First-principles data

orthorhombic WErHoB6 (311) (space group Pbam, No. 55) was studied in r2SCAN+rVV10, where its surface energy γ equals 2.62 J/m^2.

Within r²SCAN, tetragonal Zn4PSe2I (102) (space group I-42m, No. 121) is found to have a surface energy γ of 0.45 J/m^2.

monoclinic ordered NiGe0.75Si0.25 (012) (space group P2_1/m, No. 11) (no spin) was studied in r2SCAN+rVV10, where its surface energy γ equals 1.67 J/m^2.

Within r²SCAN, PbSb2O6-type CaSb2O6 (10-11) is found to have a surface energy γ of 1.06 J/m^2.

The (100) surface of Sc2GaTe (space group P21/m) was studied in r²SCAN, where its surface energy γ equals 0.73 J/m^2.

Within r2SCAN+rVV10, tetragonal ordered Sn0.1Ge0.9 (132) (space group I-4, No. 82) (remark: may be polar) is found to have a surface energy γ of 1.25 J/m^2.

Within r²SCAN, rhombohedral Be4Au3Cu (11-23) (space group R3, No. 146) is found to have a surface energy γ of 1.41 J/m^2.

Within r²SCAN, trigonal La2O4 (01-13) (space group P3_121, No. 152) is found to have a surface energy γ of 0.75 J/m^2.

rhombohedral Zr3ON (10-14) (space group R-3, No. 148) was studied in r²SCAN, where its surface energy γ equals 1.97 J/m^2.

The (0001) surface of Hf2Zr5B4N4 (space group R-3m) was studied in r²SCAN, where its surface energy γ equals 2.39 J/m^2.

Within r²SCAN, the (201) surface of Ta2Co5Rh (space group P4/mmm) is found to have a surface energy γ of 2.52 J/m^2.

Within r2SCAN+rVV10, orthorhombic Al9Mg2LiSb8Te4 (120) (space group I222, No. 23) (remark: perhaps lowered by a distortion) is found to have a surface energy γ of 0.69 J/m^2.